Calculated properties

Task: estimate the MS2 result for GeSi5C5Sn in R3 (+2% biaxial strain in the (0001) plane, other dimensions held).
Answer: electron band mass 0.36 m₀

Q: What does PBEsol give for LiGdSe2 in #166?
A: The electron band mass is 0.36 m₀.

Q: What does revPBE+D3(BJ) give for ordered Ga0.25Al0.75N in #156?
A: The electron band mass is 0.28 m₀.

Task: estimate the PBEsol result for CsSrCl3 in #8 (-1.5% uniaxial strain along [100]).
Answer: electron band mass 0.41 m₀

Task: estimate the r²SCAN result for ordered In0.2Ga0.4Al0.4As in #8 (-2% biaxial strain in the (001) plane).
Answer: electron band mass 0.09 m₀

Q: What does PBE give for MgCd3Zn3O7 in #8 (+1.6% uniaxial strain along [001], other dimensions held)?
A: The electron band mass is 0.09 m₀.

Task: estimate the PBEsol result for Sc2In3Al2N7 in R3m (+1.5% uniaxial strain along [0001], other dimensions held).
Answer: electron band mass 0.50 m₀

Task: estimate the PBE+D3(BJ) result for ordered WSe1.5Te0.5 in #44 (-1% biaxial strain in the (010) plane) (remark: doubtful).
Answer: electron band mass 0.41 m₀

Q: What does r²SCAN give for a two-dimensional structure of ordered W0.25Mo0.75S0.25Se1.75 (+2% biaxial strain in its plane)?
A: The electron band mass is 0.41 m₀.

Task: estimate the r²SCAN result for Cd4SeTe3 in P-4m2.
Answer: electron band mass 0.09 m₀

Q: What does GLLB-SC give for hexagonal delafossite CuScO2 (-2% biaxial strain in the (0001) plane)?
A: The electron band mass is 0.72 m₀.

Q: What does rSCAN give for KInBr2 in #164?
A: The electron band mass is 0.40 m₀.

Q: What does AM05 give for Mg6S5Se in #156?
A: The electron band mass is 0.25 m₀.

Task: estimate the r²SCAN result for delafossite CuTaN2 in #166 (remark: doubtful).
Answer: electron band mass 0.35 m₀

Q: What does PBEsol give for β-Y2Si2O7 (+1.12% shear strain between [010] and [100])?
A: The electron band mass is 0.50 m₀.

Task: estimate the PBE result for ordered BaZr0.5Ti0.5O3 in #123 (+1% biaxial strain in the (100) plane).
Answer: electron band mass 0.64 m₀

Q: What does optB88-vdW give for WMo3Te8 in Imm2 (at 6 GPa) (remark: doubtful)?
A: The electron band mass is 0.47 m₀.

Task: estimate the PBEsol result for ordered Sn0.5Si0.5O2 in #20 (+2% biaxial strain in the (001) plane, other dimensions held).
Answer: electron band mass 0.55 m₀

Q: What does optB88-vdW give for ordered In0.5Al0.5Sb in #8 (+1.5% biaxial strain in the (010) plane) (remark: doubtful: the gap is so narrow that the bands may be inverted)?
A: The electron band mass is 0.03 m₀.

Q: What does r²SCAN give for Ba2AgSb in #225 (+1% biaxial strain in the (110) plane)?
A: The electron band mass is 0.17 m₀.

Task: estimate the PBE+D3(BJ) result for ordered WS0.5Se1.5 in #156 (-1.5% uniaxial strain along [1-100]) (remark: doubtful).
Answer: electron band mass 0.45 m₀

Task: estimate the PBE result for Sc6InN7 in R-3m (+1.5% uniaxial strain along [11-20]) (remark: doubtful: the gap is so narrow that the bands may be inverted).
Answer: electron band mass 0.35 m₀

Task: estimate the LDA result for GeSi2 in #15 (remark: doubtful).
Answer: electron band mass 0.27 m₀

Q: What does WC give for ordered Ba0.25Sr0.75F2 in #166 (+0.5% biaxial strain in the (0001) plane)?
A: The electron band mass is 0.49 m₀.